Computed values

Crystal & Case & Theory & Remark & Back-bond strength as mean ICOHP before modification, In–P bonds that stay intact at surface In bonding to 1 added I [eV] & Mean ICOHP of remaining indium–phosphorus back bonds after the modification at surface In attached to 1 added I [eV] \\
\hline
initially clean InP(110) after adsorption of 10.9 I atoms per nm² & lateral cell area of 1.47 nm² & r²SCAN+rVV10 & a rebuilt layer, which a real surface needn't reach; from a provisional projection & -4.36 & -4.12 \\